{"formula": "Au-Ag-Zn compound Au2AgZn", "sg": "R-3m", "xc": "DFT (PBEsol)", "density of states within about 0.2 eV of the Fermi level [states/eV per atom]": 0.255, "mean Fermi velocity [10⁵ m/s]": 11.72}
{"formula": "Ca-Pd compound Ca3Pd2", "sg": "R-3", "case": "Pd_Ca^{0} (10-fold site), 30-atom supercell, Ca-rich conditions", "xc": "DFT (PBEsol)", "defect formation energy [eV]": 2.43}
{"formula": "calcium manganese ruthenium germanide (CaMnRuGe2)", "sg": "I-4m2", "case": "(100) surface, t_film = 4.0 Å", "xc": "DFT (PBEsol)", "surface energy [J/m²]": 1.53}
{"formula": "HfTiNi4", "sg": "F-43m", "case": "Co substituting for Ni, 1 in 16", "xc": "HSE06 hybrid DFT", "density of states within about 0.4 eV of the Fermi level [states/eV per atom]": 0.502}
{"formula": "Mg-La-Cu-Ga compound MgLaCu2Ga2", "sg": "P-3m1", "xc": "HSE06 hybrid DFT", "remark": "doubtful: it includes the strain energy of another functional's geometry", "energy of formation [eV per atom]": -0.42}
{"formula": "MnPSe4", "sg": "C2/m", "xc": "rVV10", "volume [Å³ per atom]": 21.8}
{"formula": "iridium cobalt germanide (IrCoGe4)", "sg": "P4/mmm", "case": "In_Ir, on 1 of 4 sublattice sites", "xc": "HSE06 hybrid DFT", "substitution energy [eV]": 2.39}
{"formula": "La-Ru-Ni-Ga compound LaRu2NiGa4", "sg": "R-3m", "xc": "r2SCAN meta-GGA", "lattice constant a [Å]": 4.197, "lattice constant c [Å]": 26.62, "density [g/cm³]": 8.327, "mean distance to the nearest neighbour [Å]": 2.577, "shortest distance between two atoms [Å]": 2.465}
{"formula": "MgHfPt2Sb2", "sg": "I-42d", "case": "(110) surface, 8.9 Å film", "xc": "r2SCAN meta-GGA", "surface energy [J/m²]": 1.32}
{"formula": "In4Ga2Se5S", "sg": "P3m1", "xc": "HSE06+D3(BJ)", "calculated widest gap near the Fermi level [eV]": 1.236, "calculated gap between filled and empty levels [eV]": 1.236}
{"formula": "Sc-Pd-Zn compound Sc3Pd2Zn", "sg": "P4/mmm", "case": "(110) surface, t_film = 9.3 Å", "xc": "DFT (PBEsol)", "density of states within about 0.2 eV of the Fermi level [states/eV per atom]": 0.792}
{"formula": "L10 VIr", "case": "Al_V, on 1 of 16 sublattice sites", "xc": "SG4", "remark": "doubtful: it includes the strain energy of another functional's geometry", "substitution energy [eV]": -0.49}
{"formula": "Rb2Na2Pb4Sb3As", "sg": "Cm", "xc": "DFT (PBEsol)", "transverse speed of sound in a polycrystal [km/s]": 1.345, "elastic Debye temperature [K]": 137.0}
{"formula": "Sc5Sb3S", "sg": "P63/mcm", "case": "In_Sc (8-fold site), In doping level: 10%", "xc": "HSE03", "density of states within about 0.4 eV of the Fermi level [states/eV per atom]": 0.576}
{"formula": "In2Ga2N3As(11-20) surface", "sg": "P3m1", "case": "t_film = 7.1 Å", "xc": "DFT (PBEsol)", "electron affinity [eV]": 4.62}
{"formula": "strontium zinc aluminum silicide (SrZn2AlSi)", "sg": "I4mm", "case": "(100) surface, t_film = 10.6 Å", "xc": "SG4", "work function [eV]": 3.47}
{"formula": "niobium palladium arsenide (Nb5Pd4As4)", "case": "(110) thin film, ca. 7 Å thick, outermost palladium exchanged for gold", "xc": "DFT-LDA", "density of states within about 0.2 eV of the Fermi level [states/eV per atom]": 0.661}
{"formula": "ordered Al3Te3.5Se0.5", "sg": "Pm", "xc": "rev-vdW-DF2", "calculated band gap [eV]": 0.00}
{"formula": "beta-Mg2P2O7", "sg": "C2/m", "xc": "HSE06 hybrid DFT", "calculated band gap [eV]": 7.36}
{"formula": "Ti5Te", "sg": "Cmmm", "case": "(100) surface, 8.1 Å film", "xc": "DFT (PBEsol)", "calculated band gap [eV]": 0.00}
{"formula": "Ba2Pd6CuP", "sg": "R-3m", "case": "(11-20) surface, 10.2 Å film", "xc": "r2SCAN meta-GGA", "mean distance to the nearest neighbour [Å]": 2.486, "distance between the film's outermost nuclei [Å]": 9.212, "shortest distance between two atoms [Å]": 2.260}
{"formula": "In6N2PAs3", "sg": "P1", "case": "C_As (site 2 of 3), on 1 of 6 sublattice sites", "xc": "HSE06 hybrid DFT", "substitution energy [eV]": 3.51}
{"formula": "Sc7Ga5Ge6O30", "sg": "P1", "xc": "AM05", "mean electron mass [electron masses]": 0.42}
{"formula": "plutonium oxyfluoride (PuOF)", "sg": "P4/nmm", "case": "(100) surface, t_film = 7.8 Å", "xc": "HSE06 hybrid DFT", "remark": "doubtful", "electron affinity [eV]": 1.14}